Calculated properties

## Ag₂PdO₂ (space group No. 71), -2% biaxial strain in the (010) plane
PET-MAD-S 1.6 (machine-learned potential) results
remark: without LO-TO splitting
highest optical phonon frequency at Γ: 513 cm⁻¹